DFT results

compound & symmetry & system & theory & V/N [Å³ per atom] \\
\hline
Al₄AsSbBi₂ & P2/m, #10 & at p = 1.5 GPa & hybrid DFT (HSE06) & 22.7 \\
GaZn₃Ba & I4mm, #107 & - & DFT-PBEsol & 21.1 \\
AlPd₃ & Immm, #71 & - & PET-MAD-S 1.6 (machine-learned potential) & 14.5 \\
Pd₂PtSc & P4/mmm, #123 & at p = 10 GPa & DFT (r2SCAN) & 14.9 \\